Crystal & Symmetry & Method & Remark & Result \\
\hline
weberite-type Dy3TaO7 & No. 20 & GW (G₀W₀@r2SCAN) & 4f levels left out & calculated least direct gap 6.00 eV; quasiparticle weight at valence top 0.77; quasiparticle weight at conduction bottom 0.81; calculated band gap with spin-orbit coupling 5.65 eV; calculated least direct gap with spin-orbit coupling 5.90 eV \\
YInS2 & R3m & r2SCAN + spin-orbit coupling & - & valence spin splitting 0.00 meV; conduction spin splitting 0.00 meV; conduction spin splitting coefficient α 0.07 eV Å \\